Calculated properties

* Ru (0001), bare, reaction Ta(NtBu)(NMe2)3 → C10H26N4Ta* + H* (by C-H scission; Ta(NtBu)(NMe2)3 = (tert-butylimido)tris(dimethylamido)tantalum) at a full inhibitor layer of aniline (bound by aniline → C6H6N* + ½ H2; 1.9 per nm²), 1.57 nm² supercell, gas pressure 10 Pa: transition-state theory on r2SCAN+rVV10 (remark: not checked against measurements; assumes that the H is carried off; with estimated vibrations) log10(r_net / s⁻¹) per site at 150 °C, competing reactions neglected -0.1, log10(r_net / s⁻¹) per site at 250 °C, competing reactions neglected -1.5, log10(r_net / s⁻¹) per site at 350 °C, competing reactions neglected -2.4
* InGaZnO4 (amorphous), Ga atom (bonded to 4 O; 2.32 Å from the defect) at an O vacancy holding two H (charge +2; as one H on metal and a hydroxyl; the missing O was bonded to 3 In and 1 Ga; nearest metals In at 2.1 Å, In at 2.2 Å, Ga at 2.3 Å, In at 2.4 Å and Ga at 3.4 Å): LAK on r2SCAN geometries (remark: such values missed their lab check; a learned potential made the glass) NQCC C_Q for Ga-71 -23.3 MHz
* the gas-phase dissociation AlH2(SiH3)⁺ → AlH2⁺ + SiH3: ωB97M-V//ωB97X-D3(BJ) (remark: not checked against measurements) dissociation energy at 0 K 1.06 eV
* aqueous cleavage of the Si-B bond of SiH2(OH)-BH3⁻ (a cluster model of boron-doped silicon) by OH⁻, direct mechanism with no adduct intermediate, 3 additional explicit waters, etchant concentration 1 mol/L: DLPNO-CCSD(T)/CBS//B3LYP-D4 plus ωB97M-V/SMD solvation (remark: this method missed its lab check; continuum solvation is poor at so high a charge) Gibbs free energy of association of the separated reactants into the reactant complex at 25 °C 24.9 kJ/mol, ΔG(TS1) vs. separated reactants (H transfer, 25 °C) 159.4 kJ/mol, relative Gibbs energy of the intermediate (bond unbroken, 25 °C, separated reactants = 0) 70.6 kJ/mol, Gibbs energy of the second transition state relative to the separated reactants (Si-O forms, Si-B breaks and H transfer, 25 °C) 86.7 kJ/mol, product-complex free energy at 25 °C, referenced to the free reactants -100.1 kJ/mol
* Cr(CO)6 on the bare (010) surface of orthorhombic NiSi (Pnma, b the shortest lattice parameter), undissociated, 0.89 molecules/nm²: vdW-DF2 (remark: the thin slab distorts; the surface is metastable, as it has a lower form; at best metastable, as a reacted form is lower in r2SCAN+rVV10) d_min(O_ads-Si_surf) 1.76 Å
* gas-phase dissociative electron attachment e⁻ + AlF3(NCMe) → AlF3⁻ + MeCN, NCMe: acetonitrile: B2GP-PLYP-D3(BJ)//ωB97X-D3(BJ) (remark: not checked against measurements) thermodynamic threshold (T = 0 K) 0.44 eV
* a-InGaZnO (In:Ga:Zn = 4:1:1), In atom (bonded to 5 O; to 6 O without the defect; 3.71 Å from the defect) at an O vacancy (charge +2; the missing O was bonded to 2 In and 2 Zn; nearest metals In at 2.0 Å, Zn at 2.4 Å, In at 2.7 Å, Zn at 2.8 Å and In at 3.4 Å): r²SCAN (remark: not checked against measurements; a learned potential made the glass; includes a lasting rearrangement of the glass; without the cell's charged background, about 0.2 eV higher per unit of positive charge; with the core hole its sign may differ) In 1s BE shift (initial state only) vs. mean In BE of the defect-free film 0.05 eV, ΔEB(In 1s, initial state) with respect to the same site in the defect-free cell 0.57 eV
* gaseous InMe(OH2), name: aqua(methyl)indium: ωB97M-V//ωB97X-D3(BJ) cation relaxation energy (E_relaxed − E_neutral geometry) -0.34 eV
* HBr/Si(100) at a coverage of 5.1 HBr per nm², starting from the clean p(2×2) buckled-dimer surface, removal of one surface atom as SiHBr(g), 1.18 nm² slab cell: HSE06//r2SCAN+rVV10 (remark: not checked against measurements; a rebuilt layer, which a real surface needn't reach; an upper bound) energy cost of removal at the easiest site found, with any ligands abstracted from the surface 3.75 eV
* monoclinic HfO2 in P21/c, N on O's site next to N on O's site, charge +1, at a 3-fold site of O, C1 symmetry, local vibrational mode: the only one, mainly a stretch of N-N: r²SCAN (remark: its lab check passed, but had no case like this) harmonic wavenumber 1106 cm-1, harmonic frequency with ¹⁵N substituted for ¹⁴N at both N atoms of the defect 1069 cm-1
* 4H-SiC, point defect C_i, 4H polytype, charge -1, spin 1/2, about Cs symmetry, nucleus: Si with 4 C at 1.78 to 1.90 Å, 2.53 Å from the atom with the most spin, mean of 2 alike: PBEsol on HSE06 geometries Voronoi spin population of the atom 0.037 electrons
* the aqueous cleavage of the Sn-O bond of Sn(CH3)(OH)2-OSn(OH)2CH3 (a cluster model of a tin-oxo resist) by HBr, 3 further explicit waters, etchant at 1 mol/L, its parts already together, a path on which the metal first binds the new group: ωB97M-V/SMD//B3LYP-D4 (remark: this method missed its lab check; includes the metal's uptake of water; the metal may hold too few waters; forms with a further bridge, which can be much lower, were left out) electronic complexation energy (reactant complex minus separated reactants) -100.7 kJ/mol, ΔE_elec of TS1 (Sn-Br formation) vs. separated reactants -96.7 kJ/mol, reaction intermediate electronic energy (bond not yet cleaved, incoming non-water group coordinated to the metal, zero at infinitely separated reactants) -132.1 kJ/mol, product complex (PC) electronic energy relative to infinitely separated reactants -103.3 kJ/mol